aqueous [Sc(SO4)(H2O)5]⁺, pentagonal bipyramidal, singlet, ligand bound by 2 sulfuryl O; ligand, in any protonation state: sulfate by ωB97M-V/SMD//B3LYP-D4 with 12 explicit outer waters => net IAO charge on the outer-sphere waters 0.53 e
water-solvated [Sn(H2PO4)(OH)3(H2O)2] complex, octahedral, singlet, ligand bound by 1 phosphoryl O, protonated at phosphoryl O ×2; ligand, in any protonation state: phosphate by ωB97M-V/SMD//B3LYP-D4 with 12 explicit outer waters => net IAO charge on the outer-sphere waters 0.11 e
water-solvated [Ta(CH4N2O)(OH)5] complex, octahedral, singlet, ligand bound by 1 carbonyl O; ligand, in any protonation state: urea by ωB97M-V/SMD//B3LYP-D4 with 12 explicit outer waters => net IAO charge on the outer-sphere waters 0.01 e
[NbOF5]2− in water, singlet with an octahedral ligand arrangement by ωB97M-V/SMD//B3LYP-D4 with 12 explicit outer waters => net IAO charge on the outer-sphere waters -0.39 e
[Si(C2O4)2(OH)2]2− in water, octahedral, singlet, ligand bound by 4 carboxyl O; ligand, in any protonation state: oxalate by ωB97M-V/SMD//B3LYP-D4 with 12 explicit outer waters => net IAO charge on the outer-sphere waters -0.42 e
[TiOCl4(H2O)]2− in water, singlet with an octahedral ligand arrangement by ωB97M-V/SMD//B3LYP-D4 with 12 explicit outer waters => net IAO charge on the outer-sphere waters -0.28 e
aqueous [Co(C6H4NO2)(H2O)4]⁺, octahedral, quartet, ligand bound by 1 carboxyl O and 1 ring N; ligand, in any protonation state: picolinate by ωB97M-V/SMD//B3LYP-D4 with 12 explicit outer waters => net IAO charge on the outer-sphere waters 0.30 e
[Fe(CH3N5)2(OH)2(H2O)2]⁺ cation in water, octahedral, sextet, ligand bound by 2 ring N, protonated at ring N ×2; ligand, in any protonation state: 5-aminotetrazolate by ωB97M-V/SMD//B3LYP-D4 with 12 explicit outer waters => net IAO charge on the outer-sphere waters 0.17 e